Computed values

[PBEsol+U] ScAuO2 in R-3m: elastic Debye temperature = 317.4 K
[GGA-PBEsol] CdCu2SiS4 in I-42m, no. 121: elastic Debye temperature = 333.3 K
[GGA-PBEsol] Al2B3N4As in Imm2: elastic Debye temperature = 998.9 K
[GGA-PBEsol] WMnCrAl in F-43m: elastic Debye temperature = 482.9 K
[GGA-PBEsol] In3Ga3PAs5 in Pmm2: elastic Debye temperature = 285.9 K
[MACE-MPA-0 (machine-learned potential)] Ta2Sr2O7 in C2/m, no. 12: elastic Debye temperature = 256.4 K
[GGA-PBEsol] SnBa2Te3 in P-3m1, no. 164: elastic Debye temperature = 180.3 K
[GGA-PBEsol] TaPdS2 in P-6m2: elastic Debye temperature = 318.1 K
[PET-OMAD-S (machine-learned potential)] Al3GaInAs5 in Imm2, no. 44: elastic Debye temperature = 312.0 K
[GGA-PBEsol] PdBaH2 in R-3m, no. 166: elastic Debye temperature = 148.4 K
[GGA-PBEsol] PtIr2 in P-3m1: elastic Debye temperature = 378.6 K
[GGA-PBEsol] PbCa4Te5 in I4/mmm, no. 139: elastic Debye temperature = 226.9 K
[GGA-PBEsol] PbCoTi2 in F-43m, no. 216: elastic Debye temperature = 267.8 K
[HSE03] ZnCd2MgS4 in R3m, no. 160: elastic Debye temperature = 273.7 K
[GGA-PBEsol] SrPbWMoO8 in I-4: elastic Debye temperature = 286.6 K
[r²SCAN] Ti2N2O in Cmc21, no. 36: elastic Debye temperature = 433.1 K
[r²SCAN] Au6As3Te2Se in Cm: elastic Debye temperature = 144.7 K
[GGA-PBEsol] Cd4MgS5 in I-4m2, no. 119: elastic Debye temperature = 233.8 K
[GGA-PBEsol] BeSrPH in P3m1, no. 156: elastic Debye temperature = 531.4 K
[DFT-LDA] PtPd2In in P4/mmm: elastic Debye temperature = 281.2 K
[GGA-PBEsol] Ru2PtTi in P4/mmm, no. 123: elastic Debye temperature = 457.2 K
[GFN1-xTB (tight binding)] Al5PAs4 in Imm2: elastic Debye temperature = 345.9 K
[GGA-PBEsol] LuFrSe2 in R-3m, no. 166: elastic Debye temperature = 191.0 K
[r²SCAN] PtTiSi in P-62m, no. 189: elastic Debye temperature = 425.6 K
[GGA-PBEsol] ScZnS2 in R-3m, no. 166: elastic Debye temperature = 428.9 K
[GGA-PBEsol] ZnMgSe2 in P3m1, no. 156: elastic Debye temperature = 244.5 K
[PET-OMat-S (machine-learned potential)] Pt3RuCa2 in R-3m, no. 166: elastic Debye temperature = 282.9 K
[GGA-PBEsol] BiInAg2Cl6 in R3, no. 146: elastic Debye temperature = 103.8 K
[GGA-PBEsol] In2BeSiN4 in I-42m, no. 121: elastic Debye temperature = 561.8 K
[PET-OMat-S (machine-learned potential)] Hf2WO6 in C2, no. 5: elastic Debye temperature = 204.8 K
[GGA-PBEsol] Ca2LiPO in P4/mmm, no. 123: elastic Debye temperature = 594.5 K
[GFN1-xTB (tight binding)] TiB3N4 in Pm: elastic Debye temperature = 1025 K